Sc2CoPt3Si4 (P-4m2, #115), Ga(Si) defect (site 3 of 3), 1/16 substitution by GGA-PBEsol => energy of substitution 0.97 eV
Au4Sn2Bi3 (C2/m, #12) by GGA-PBEsol => cell volume per atom 24.4 A^3/atom